Calculations on LiGaGeO4 (No. 148) with r²SCAN yield a √⟨u_c²⟩ of O at 298 K of 0.089 Å and a root mean square atomic displacement (O, ⊥ c, 298 K) of 0.102 Å.

Calculations on Ti3InO (Cmcm) with r²SCAN yield an rms displacement of O along the a axis at 298 K of 0.067 Å, a √⟨u_b²⟩ of O at 298 K of 0.074 Å and a √⟨u_c²⟩ of O at 298 K of 0.080 Å.

Calculations on Li2Ca2Si2O7 (No. 178) with r²SCAN yield a √⟨u_c²⟩ of O at 298 K of 0.090 Å and a root mean square atomic displacement (O, ⊥ c, 298 K) of 0.089 Å.

With r2SCAN+rVV10, we obtain for Ba4SeS3 (No. 10) an rms displacement of S along the a axis at 298 K of 0.114 Å, a √⟨u_b²⟩ of S at 298 K of 0.114 Å and a √⟨u_c²⟩ of S at 298 K of 0.098 Å.

With r²SCAN, we obtain for wurtzite AlAs (P63mc) a √⟨u_c²⟩ of Al at 298 K of 0.089 Å, a root mean square atomic displacement (Al, ⊥ c, 298 K) of 0.090 Å, a √⟨u_c²⟩ of As at 298 K of 0.082 Å and a root mean square atomic displacement (As, ⊥ c, 298 K) of 0.085 Å.

With r2SCAN+rVV10, we obtain for Tl2PaBr6 (P21/c) an rms displacement of Br along the a axis at 298 K of 0.202 Å, a √⟨u_b²⟩ of Br at 298 K of 0.204 Å and a √⟨u_c²⟩ of Br at 298 K of 0.191 Å.

With r²SCAN, we obtain for CaY2O4 (Pnma) an rms displacement of O along the a axis at 298 K of 0.090 Å, a √⟨u_b²⟩ of O at 298 K of 0.077 Å and a √⟨u_c²⟩ of O at 298 K of 0.084 Å.

With r2SCAN+U, we obtain for Mn7SiO12 (I41/acd) a √⟨u_c²⟩ of Mn at 298 K of 0.063 Å, a root mean square atomic displacement (Mn, ⊥ c, 298 K) of 0.073 Å, a √⟨u_c²⟩ of Si at 298 K of 0.059 Å, a root mean square atomic displacement (Si, ⊥ c, 298 K) of 0.059 Å, a √⟨u_c²⟩ of O at 298 K of 0.077 Å and a root mean square atomic displacement (O, ⊥ c, 298 K) of 0.078 Å.